ordered Mg0.4Zn0.4Cd0.2Se0.8Te0.2 [Cm, No. 8] (R3m order with 40% unlike pairs) was studied in HSE06 hybrid DFT (remark: doubtful: it includes the strain energy of another functional's geometry), where its energy relative to the Cm ordering with 47% unlike pairs equals 5.034 meV atom⁻¹.